Simulation summary

Al(CH3)2ClI adspecies on the Al termination of Al3Ti(110) by rev-vdW-DF2 => q_ads (Bader) -0.85 e, adsorbate-induced work function change, one adsorbate per 1.4 nm² 0.22 eV, wavenumber of the stiffest harmonic adsorbate mode 3016 cm-1
180° domain wall on the (100) plane in tetragonal KNbO3, at -2% biaxial strain across the polar axis by r2SCAN (remark: the same calculation in r2SCAN+rVV10 missed its lab check) => domain wall width 2ξ from a tanh fit 2.0 Å